First-principles data

gadolinium-doped ZrO2, monoclinic P21/c polymorph, 6.25% cation-site substitution, 1.56% of O sites vacant as compensation (Zr30Gd2O63 SQS supercell, one configuration, matched to the polar phase's (001) plane at -3% biaxial strain, own lowest-energy orientation) was studied in r2SCAN+rVV10 (remark: not checked against measurements; the monoclinic phase is strongly distorted), where its energy relative to the polar orthorhombic Pca2_1 film equals -6.5 meV per formula unit. Within rev-vdW-DF2, an adsorbed layer of NH2 on Si-terminated Mo5Si3(110) (supercell area of 1.01 nm²) is found to have a work function of the adsorbate-covered surface at 1.0 per nm² of 4.53 eV, an average QTAIM (Bader) charge per adsorbate at 1.0 nm⁻² of -0.44 e, a work function of the adsorbate-covered surface at 4.0 per nm² of 3.52 eV, an average QTAIM (Bader) charge per adsorbate at 4.0 nm⁻² of -0.54 e, a work function of the adsorbate-covered surface at 6.0 per nm² of 3.13 eV and an average QTAIM (Bader) charge per adsorbate at 6.0 nm⁻² of -0.62 e. Co on Al's site in CuAl2 in I4/mcm (rich limits set by the pure elements or spontaneous vacancies, ignoring other compounds) was studied in RPBE on r2SCAN geometries (remark: not checked against measurements), where its dissolution energy of Co from bulk Co (Cu-rich) equals 0.52 eV and its dissolution energy of Co from bulk Co (Al-rich) equals 0.75 eV. Within HSE06, a Si vacancy defect near the (110) Si/SiO2 interface (8.6 Å on the Si side of interface 1, site bonded to 4 Si atoms) (remark: one site in one model) is found to have a total spin magnetic moment (q = +2) of 0.00 μB and a closest Si–Si distance across the vacancy at charge +2 of 3.93 angstrom. The point defect Co_i in CoSi in P213, No. 198 was studied in r2SCAN + transition-state theory with r2SCAN vibrations (remark: this method missed its lab check on diffusion in compounds), where its lg D of the migrating defect, D in cm² s⁻¹, 300 °C equals -13.8. tetragonal Hf0.5Zr0.5O2 (P42/nmc) (Hf16Zr16O64 SQS supercell, one configuration, matched to the polar phase's (111) plane at 0% biaxial strain, own lowest-energy orientation) was studied in r2SCAN+rVV10, where its volumetric mass density equals 8.317 g cm⁻³ and its effective frequency of the polar phonons equals 176 1/cm. the gas-phase conversion of Ti(CH3)Cl3 to Ti(SiH3)Cl3 via silylation by Si2H6 with release of SiH3CH3 was studied in transition-state theory with Eckart tunneling on ωB97M-V//ωB97X-D3(BJ) (remark: not checked against measurements; a lower saddle may exist), where its log10 rate constant (cm3 molecule-1 s-1, 100 °C, high-P limit) equals -37.5, its log10 rate constant (cm3 molecule-1 s-1, 200 °C, high-P limit) equals -32.8, its log10 rate constant (cm3 molecule-1 s-1, 300 °C, high-P limit) equals -29.8 and its log10 rate constant (cm3 molecule-1 s-1, 400 °C, high-P limit) equals -27.6. A Mo atom (in F5Mo; bonded to 5 F, and to Ir of the surface) of the adsorbed product of the step MoF6 → MoF5* + F* on bare Ir(111) (coverage 0.98 per nm²) was studied in r2SCAN ΔSCF on r2SCAN+rVV10 geometries (remark: its lab check passed, but had no case like this; its calibration, in a metal, may not carry over; the product may have lower forms; less sure for a transition metal in a compound), where its binding energy of the Mo 3d5/2 photoemission line (zero at the Fermi level, calibrated using one measured line) equals 230.57 eV. Within HSE06 (partly with r2SCAN force constants) + T-matrix and Boltzmann transport, the point defect O_N in InN (charge state +1, free-carrier scattering neglected, defect concentration 1 × 10²⁰ cm⁻³) (remark: the same calculation in r2SCAN missed its lab check on dopants that give free carriers; the defect's scattering is probably a little low) is found to have an average phonon-defect scattering rate at 0.5 THz due to force-constant changes only of 0.0010 ns⁻¹, an average phonon-defect scattering rate at 1 THz due to force-constant changes only of 0.024 ns⁻¹, an average phonon-defect scattering rate at 1.5 THz due to force-constant changes only of 0.16 ns⁻¹, an average phonon-defect scattering rate at 2 THz due to force-constant changes only of 0.72 ns⁻¹, an average phonon-defect scattering rate at 3 THz due to force-constant changes only of 10 ns⁻¹ and an average phonon-defect scattering rate at 4 THz due to force-constant changes only of 8.6 ns⁻¹. Within r²SCAN, B on Si's site next to interstitial F in 4H-SiC in P63mc (4H polytype, charge 0, on the Si site with 4 C at 1.89 to 1.90 Å) (remark: such values missed their lab check) is found to have a Si 2p initial-state CLS (binding-energy scale, perfect-crystal reference) of one atom at a distance of 3.4 Å from the defect centre of -0.12 eV. Within r2SCAN+rVV10, the reaction O-Zr(NMe2)3* → O-Zr(NMe2)(NMeCH2)* + HNMe2 (hydrogen transfer between ligands; following O-H* + Zr(NMe2)4 → O-Zr(NMe2)3* + HNMe2; the grafted Zr is bonded to two O of the surface) on hydroxylated monoclinic ZrO2(-111), with 4.5 bridging OH per nm² (1.33 nm² cell) is found to have a q_B(reacting Zr, TS) of 2.41 e, a q_B(reacting N, TS) of -1.21 e, a q_B(reacting C, TS) of -0.03 e and a q_B(reacting H, TS) of 0.28 e. Within r2SCAN with semicore states, an O atom (bonded to 3 Ga at 1.83 to 2.07 Å) in amorphous Ga2O3 (defect-free, quenched sample 1) (remark: such values missed their lab check; a learned potential made the glass) is found to have a ¹⁷O quadrupole coupling C_Q (eQV_zz/h) of 6.84 MHz. Within HSE06 on r2SCAN geometries, a Ga atom (bonded to 4 O; 3.01 Å from the defect) at an O vacancy (charge +2; the missing O was bonded to 2 In and 1 Ga; nearest metals In at 2.3 Å, In at 2.5 Å, Ga at 3.0 Å, In at 3.2 Å and Ga at 3.4 Å) in InGaZnO4 in the amorphous phase (remark: such values missed their lab check; a learned potential made the glass) is found to have a ⁷¹Ga NMR quadrupolar coupling parameter C_Q of 28.5 MHz. Within PBEsol, Fe in Im-3m, No. 229 (pure shear stress on the (110) plane in the [1-10] direction) is found to have a minimum acoustic wave modulus ρv_min² (21% shear strain) of 16.4 GPa. an intermediate of the gas-phase ligand exchange Cu(iPr-amd) + AlH(CH3)2 → CuH + Al(iPr-amd)(CH3)2 (singlet, with both the old and the new bonds; iPr-amd: N,N'-diisopropylacetamidinate) was studied in ωB97X-D3(BJ), where its scissile Cu–N bond distance equals 1.91 angstrom, its Mayer bond order of the reaction's scissile Cu–N bond equals 0.56, its scissile Al–H bond distance equals 1.91 angstrom, its Mayer bond order of the reaction's scissile Al–H bond equals 0.32, its separation of the copper and hydrogen atoms between which the reaction forms a bond equals 1.55 angstrom and its copper-hydrogen bond order from Mayer analysis for the bond that the reaction forms equals 0.62. Within RPBE//r2SCAN+rVV10, the reaction HF(g) → F(surface) + 1/2 H2(g) on Si(100)-p(2×2) + 16.9 F/nm², adsorbed on the bare buckled-dimer surface (1.18 nm² supercell) (remark: r2SCAN+rVV10 missed its lab check on metals; a rebuilt layer, which a real surface needn't reach) is found to have a mean ΔE_rxn from zero up to this coverage of -1.23 eV. A Si atom (in SiH3; bonded to 3 H, and to 3 Cu of the surface) of the adsorbed product of the step SiH4 → SiH3* + H* on bare Cu(111) surface (adsorption density 1.14 nm⁻²) was studied in RPBE ΔSCF on r2SCAN+rVV10 geometries (remark: not checked against measurements; the product may have lower forms), where its E_B(Si 2p3/2) + Φ(adsorbate-free surface) − E_B(Si 2p3/2 of Si bonded to 4 H in gas-phase SiH4) equals -2.84 eV. the gas-phase reaction NbI4 → NbI3 + I was studied in a collision-limit estimate on ωB97M-V//PBE0-D3(BJ) (remark: not checked against measurements; unsure, as CCSD(T) disagrees), where its log10 k_∞ (s⁻¹), upper bound, 200 °C equals -9.7, its log10 k_∞ (s⁻¹), upper bound, 300 °C equals -4.9 and its log10 k_∞ (s⁻¹), upper bound, 400 °C equals -1.5. Within (RPA+rSE)@PBEsol//r2SCAN+rVV10, the reaction HCl(g) → HCl(surface, split or whole) on hydroxylated (-111) surface of monoclinic HfO2 (2.3 μ1-OH and 2.3 bridging OH per nm²) with 0.8 HCl per nm² adsorbed (1.31 nm² supercell) (remark: not checked against measurements; rSE may overbind here) is found to have a mean ΔE_rxn from zero up to this coverage of -1.77 eV. N-site-doped GaN (P63mc, [O]/([O]+[N]) = 6.25%, N_O = 2.7×10²¹ cm⁻³) (neutral dopants in a periodic supercell, undoped r2SCAN lattice parameters, without SOC) was studied in TASK on r2SCAN geometries (remark: the same calculation in HSE06 missed its lab check), where its ΔE_BM (pristine host, rigid-band model, equal electron density) equals 2.227 eV, its electron effective mass from the plasma frequency (undoped host, rigid bands, same n) equals 0.603 m_e and its unscreened intraband plasma energy ħω_p of the dopant-free host with the Fermi level rigidly shifted to the same electron density equals 2.51 eV. the Si-site vacancy at the Si/Ti-terminated surface of the FeB-type TiSi(010) slab (surface reconstruction not considered) was studied in PBEsol + transition-state theory with r2SCAN vibrations (remark: the same calculation in r2SCAN missed its lab check on pure metals' adatoms; this ideal face wouldn't be stable in equilibrium), where its log10 of the defect diffusivity along [001] in cm²/s at 300 °C equals -21.8, its log10 of the surface-layer thickness–diffusivity product for mass transport (δD, cm^3 s^-1), 100 °C, along [001], at exact stoichiometry equals -59.1, its log10 of the surface-layer thickness–diffusivity product for mass transport (δD, cm^3 s^-1), 300 °C, along [001], at exact stoichiometry equals -41.5 and its log10 of the surface-layer thickness–diffusivity product for mass transport (δD, cm^3 s^-1), 400 °C, along [001], at exact stoichiometry equals -36.6. Co_2 on clean β-Mo2N(001) was studied in PBEsol (remark: the same calculation in r2SCAN+rVV10 missed its lab check; reactions weren't searched for, so a lower one may exist), where its relative energy of the surface-bond-cleaving geometry versus the lowest-lying intact geometry equals -1.11 eV. Within r2SCAN ΔSCF on r2SCAN+rVV10 geometries, a C atom (in C4H8O; bonded to H, O and C, and to C of the surface) of reacted butanal (turned into C5H11O (with CH3 from the slab, on Si)) on low-cristobalite SiO2 (101) facet carrying trimethylsilyloxy groups at 2.4/nm² and OH at 2.4/nm² (adsorption density 0.61 nm⁻²) (remark: its lab check passed, but had no case like this; one of several forms of this termination; other products may be lower) is found to have a C 1s binding energy (referenced to the vacuum level of the adsorbate-free surface, calibrated to one measured line) of 291.09 eV. A Zn atom (bonded to 3 O; to 4 O without the defect; 1.58 Å from the defect) at an O vacancy (charge 0; the missing O was bonded to 3 In and 1 Zn; nearest metals Zn at 1.6 Å, In at 1.9 Å, In at 2.5 Å, In at 2.9 Å and In at 3.1 Å) in In-Ga-Zn oxide (amorphous, 3:1:2 metal atomic ratio) was studied in r²SCAN (remark: such values missed their lab check; a learned potential made the glass; it may ionize in a larger cell), where its zinc-67 quadrupolar coupling C_Q equals 21.9 MHz and its quadrupole asymmetry parameter η equals 0.34.